Simulation summary

compound	system	method	remark	result
a-Al2O3 on a-InGaZnO4	model's 12 In atoms bonded to five O in the amorphous InGaZnO4 in a stack	PBEsol on HSE06 geometries	atoms' shifts narrowly missed their lab check; one small model of the interface	mean initial-state In 3d binding-energy shift (relative to the mean line inside the amorphous InGaZnO4) 0.02 eV; lowest initial-state In 3d binding-energy shift (relative to the mean line inside the amorphous InGaZnO4) -0.53 eV; highest initial-state In 3d binding-energy shift (relative to the mean line inside the amorphous InGaZnO4) 0.55 eV
a-Al2O3 on a-In3GaZn2O8	model's 16 In atoms bonded to five O in the amorphous In3GaZn2O8 in a stack	PBEsol on HSE06 geometries	atoms' shifts narrowly missed their lab check; one small model of the interface	mean initial-state In 3d binding-energy shift (relative to the mean line inside the amorphous In3GaZn2O8) 0.10 eV; lowest initial-state In 3d binding-energy shift (relative to the mean line inside the amorphous In3GaZn2O8) -0.32 eV; highest initial-state In 3d binding-energy shift (relative to the mean line inside the amorphous In3GaZn2O8) 0.48 eV